{"formula": "L10 NiCu", "sg": "P4/mmm, no. 123", "xc": "PBE", "softest optical mode frequency at q = 0 (negative if unstable) [1/cm]": 186.6}
{"formula": "Li4ClI3", "sg": "P3m1", "xc": "MACE-MPA-0+D3(BJ) (machine-learned potential)", "isotropic shear modulus μ (Hill approximation) [GPa]": 6.10, "aggregate Young's modulus Y (VRH) [GPa]": 16.18, "second-order elastic constant C11 [GPa]": 30.22, "second-order elastic constant C12 [GPa]": 18.55, "second-order elastic constant C13 [GPa]": 8.11, "second-order elastic constant C33 [GPa]": 18.79}